Calculations on an O vacancy in a stack of monoclinic HfO2(010) between TiN(001) electrodes (4.4 Å from the electrode's outer plane at interface 1, in the monoclinic HfO2, at a site bonded to 4 Hf, 9.4×10¹³ per cm²) with LAK (remark: one site in one model; not checked against measurements) yield a formation energy at the metal gate Fermi level, chemical potential from O₂ molecules of 6.18 eV, a ΔE for O scavenging from this site into an inner N site of the electrode, displaced N towards or into the interface (negative if favourable) of 6.45 eV, a scavenging energy for moving this site's O into an existing N vacancy in the electrode (negative = favourable) of 1.74 eV and a ΔE(O: this site → nearer interface), negative if favorable of -0.36 eV.
Calculations on Mo on Hf's site in a stack of monoclinic HfO2(010) between Mo(110) electrodes with 5.6 more O per nm² (3.2 Å from the electrode's outer plane at interface 1, in the monoclinic HfO2, at a site bonded to 7 O, 9.4×10¹³ per cm²) with PBEsol (remark: one site in one model; not checked against measurements) yield a formation energy at the electrode's Fermi level (against bcc Mo and hcp Hf) of 5.54 eV.
Calculations on interstitial H in a stack of monoclinic ZrO₂(010) between TiN(001) electrodes with 5.5 extra O per nm² (2.0 Å from the electrode's outer plane at interface 1, 9.2×10¹³ per cm²) with r2SCAN (remark: one site in one model; not checked against measurements) yield a formation energy at the metal gate Fermi level, chemical potential from H₂ molecules of 0.07 eV.
Calculations on interstitial N in a stack of orthorhombic Hf0.5Zr0.5O2 between TiN(111) electrodes (1.4 Å from the electrode's outer plane at interface 1, 6.3×10¹³ per cm²) with LAK (remark: one site in one model; far spins add noise; not checked against measurements) yield a formation energy at the metal gate Fermi level, chemical potential from N₂ molecules of -3.91 eV.
Calculations on Al on Hf's site in a stack of amorphous HfO₂ between W(110) electrodes with 6.2 more O per nm² (3.1 Å from the electrode's outer plane at interface 1, in the amorphous HfO2, at a site bonded to 7 O, 8.8×10¹³ per cm²) with PBEsol (remark: one site in one model; includes a wider rearrangement of the stack; not checked against measurements) yield an E^f with the electron chemical potential at the electrode Fermi level, referred to elemental fcc Al and hcp Hf of 1.22 eV.
Calculations on Al on Si's site in a stack of amorphous SiO₂ between Ru(0001) electrodes with 1.1 more O per nm² (2.6 Å from the electrode's outer plane at interface 1, at a site bonded to 4 O, 10.5×10¹³ per cm²) with r2SCAN (remark: one site in one model; not checked against measurements) yield a formation energy at the electrode's Fermi level (against fcc Al and Si) of -0.49 eV.